First-principles data

We ran r2SCAN on Fd-3m Ge_(1−x)Si_x with x = 1.56% (6.8×10²⁰ substitutional Si atoms per cm³) (periodic arrangement of neutral dopant atoms, undoped bulk r2SCAN cell dimensions, without spin-orbit coupling, E_CBM evaluated at L) (remark: not checked against measurements) and found that its relative conduction band velocity at E_F assuming one electron per dopant (doped over undoped, with the dopant-array band-folding correction) is 0.99, its spectral weight of the unfolded conduction band at the hypothetical E_F for n = N_dopant is 99 %, its fraction of conduction-band weight on silicon at the level one electron per dopant would fill to is 1.2 % and its replaced-atom character of the undoped conduction band at the energy corresponding to a filling of one electron per dopant is 1.6 %.

We ran HSE06 on r2SCAN geometries on SnO2:Si (P42/mnm, 3.12% of Sn sites, [Si] = 8.6×10²⁰ cm⁻³) (regularly spaced neutral dopants, constrained to the pristine r2SCAN cell, no SO coupling) (remark: not checked against measurements) and found that its relative conduction band velocity at E_F assuming one electron per dopant (doped over undoped, with the dopant-array band-folding correction) is 1, its spectral weight of the unfolded conduction band at the hypothetical E_F for n = N_dopant is 99 %, its fraction of conduction-band weight on silicon at the level one electron per dopant would fill to is 0.7 % and its replaced-atom character of the undoped conduction band at the energy corresponding to a filling of one electron per dopant is 1.8 %.